Calculated properties

- Te3SeO8 (001) (P-1) on YOF (0001) (R-3m): r2SCAN+rVV10 with HSE06 band edges valence offset (film less substrate) 0.41 eV, conduction offset (film less substrate) -2.33 eV
- CdP2 (100) (Pna21)/As2Te3 (001) (C2/m) interface: r2SCAN+rVV10 work of separation 0.50 J/m², shortest distance across 2.42 Å, interface dipole -0.34 eV
- W (100) (Pm-3n)/ZrSi2 (010) (Cmcm) interface: r2SCAN+rVV10 work of separation 5.63 J/m², shortest distance across 2.53 Å, contact potential -0.54 eV
- P213 PtAl(100) on P42/nmc HfO2(001): r2SCAN+rVV10 shortest distance across 1.82 Å, interface dipole 0.30 eV